Formula, Space group, Method, Result, experiment
PuCd₂AgO₆, "R3, #146", r2SCAN shifted to the HSE06 gap, refractive index n (λ → ∞) 2.63; high-frequency dielectric constant ε_∞ 6.92; n(589 nm) 3.69; double refraction at long wavelengths 0.018; Δn at 589 nm 0.273; direct absorption onset at α = 1 μm⁻¹ 1.94 eV, -
Cd₂GeI₆, "R-3m, #166", r2SCAN+rVV10 shifted to the HSE06 gap, refractive index n (λ → ∞) 2.43; high-frequency dielectric constant ε_∞ 5.92; n(589 nm) 2.62; double refraction at long wavelengths 0.073; Δn at 589 nm 0.110; Abbe coefficient 9.2, -
orthorhombic plumbous chloride, -, r2SCAN+rVV10 shifted to the HSE06 gap, refractive index n (λ → ∞) 2.20; high-frequency dielectric constant ε_∞ 4.84; n(589 nm) 2.29; double refraction at long wavelengths 0.057; Δn at 589 nm 0.065; Abbe coefficient 20, "refractive index = 2.199 (cotunnite, at 589 nm), electronic permittivity = 4.5 (square of refractive index)"
PbXe₃F₁₈P₂, "C2/m, #12", r2SCAN+rVV10 shifted to the HSE06 gap, refractive index n (λ → ∞) 1.62; high-frequency dielectric constant ε_∞ 2.62; n(589 nm) 1.65; double refraction at long wavelengths 0.124; Δn at 589 nm 0.136; Abbe coefficient 29, -
FrCdCmSe3, Cmcm, r2SCAN+rVV10 shifted to the HSE06 gap, refractive index n (λ → ∞) 2.35; high-frequency dielectric constant ε_∞ 5.54; n(589 nm) 2.51; double refraction at long wavelengths 0.122; Δn at 589 nm 0.161; Abbe coefficient 10, -
MoCu₂RbBr₈, "P-1, #2", r2SCAN+U+rVV10 shifted to the HSE06 gap, refractive index n (λ → ∞) 2.15; high-frequency dielectric constant ε_∞ 4.62; n(589 nm) 2.06; double refraction at long wavelengths 0.405; Δn at 589 nm 0.666; direct absorption onset at α = 1 μm⁻¹ 1.36 eV, -
antimony(V) fluoride (SbF₅), "C2/c, #15", r2SCAN+rVV10 shifted to the HSE06 gap, refractive index n (λ → ∞) 1.48; high-frequency dielectric constant ε_∞ 2.18; n(589 nm) 1.48; double refraction at long wavelengths 0.029; Δn at 589 nm 0.031; Abbe coefficient 72, -
RaSi₆ON₈, "Imm2, #44", r2SCAN shifted to the HSE06 gap, refractive index n (λ → ∞) 1.96; high-frequency dielectric constant ε_∞ 3.83; n(589 nm) 1.99; double refraction at long wavelengths 0.014; Δn at 589 nm 0.014; Abbe coefficient 48, -
LuLiTeS, "P3m1, #156", r2SCAN+rVV10 shifted to the HSE06 gap, refractive index n (λ → ∞) 2.42; high-frequency dielectric constant ε_∞ 5.85; n(589 nm) 2.58; double refraction at long wavelengths 0.189; Δn at 589 nm 0.265; direct absorption onset at α = 1 μm⁻¹ 3.58 eV, -
C₁₀H₁₈BaN₂O₁₈, "C2/m, #12", r2SCAN+rVV10 shifted to the HSE06 gap, refractive index n (λ → ∞) 1.60; high-frequency dielectric constant ε_∞ 2.57; n(589 nm) 1.62; double refraction at long wavelengths 0.231; Δn at 589 nm 0.245; Abbe coefficient 57, -
ZnRbPS₄, "P2₁/m, #11", r2SCAN+rVV10 shifted to the HSE06 gap, refractive index n (λ → ∞) 2.06; high-frequency dielectric constant ε_∞ 4.24; n(589 nm) 2.12; double refraction at long wavelengths 0.157; Δn at 589 nm 0.173; Abbe coefficient 23, -
BeZnS₂, "Pmn2₁, #31", r2SCAN shifted to the HSE06 gap, refractive index n (λ → ∞) 2.26; high-frequency dielectric constant ε_∞ 5.13; n(589 nm) 2.33; double refraction at long wavelengths 0.034; Δn at 589 nm 0.039; Abbe coefficient 26, -